DFT results

gaseous ZrF4(py), name: tetrafluoro(pyridine)zirconium
functional: ωB97X-D3(BJ)
shortest centre–ligand Zr–F bond distance: 1.916 Å
longest center-to-ligand Zr–F distance: 1.927 Å
distance between the zirconium and nitrogen atoms: 2.427 Å
minimum F-Zr-F angle: 98 degrees
maximum bond angle θ(F-Zr-F): 122 degrees
minimum bond angle θ(F–Zr–N): 80 degrees

gaseous ZrF4(NMe3)⁺, doublet, in loosely held pieces, cation of: tetrafluoro(trimethylamine)zirconium
functional: ωB97X-D3(BJ)
closest Zr-F distance: 1.888 Å
distance between the zirconium and nitrogen atoms: 4.833 Å